- hydroxylated α-cristobalite SiO2(101) (single silanols, 4.9 OH/nm²), band of the skeletal bend at CH bonded to two C and Hf (mixed with the bend of CH bonded to two C and Hf; skeletal bend at Hf bonded to five C and three O; the higher in wavenumber of 2 such; 2 modes per cell) at the reacting site after the step O-Hf(C5H5)(NMe2)(OH)* + H2O → O-Hf(C5H5)(OH)2* + HNMe2 (earlier: HfCp(NMe2)3 binds at O-H and loses NMe2 as HNMe2, then H2O replaces the grafted group's NMe2 with OH, releasing HNMe2), slab model with a cell area of 1.6 nm²: GGA-PBEsol (remark: not checked against measurements; the product may have lower forms) infrared band strength per cell for out-of-plane polarisation 0.1 km/mol